Calculated properties

FePtSb4 (iron platinum antimonide) in P2/m / r2SCAN meta-GGA / electric field gradient (EFG) Vzz at platinum nuclei: 12.8 ×10²¹ V/m² / Pt-site field-gradient asymmetry parameter: 0.46